AgCo<sub>6</sub>Cu (Pmm2) by WC → theoretical band gap 0.00 eV
Cr12SnSi3 (Fm-3) by PBEsol+DMFT → largest lasting moment of a d shell in the paramagnet 0.125 μB, largest instantaneous moment of a d shell 1.949 μB, mass enhancement of the quasiparticles 1.268